Calculated properties

beta-Ge3N4 (space group P63/m), (0001) in-plane biaxial strain of -0.5%
functional: GGA-PBEsol
reciprocal of the direction-averaged inverse hole effective mass: 8.819 mₑ
E_strained − E_unstrained: 0.788 meV per atom
mean biaxial stress (tension positive): -2.054 GPa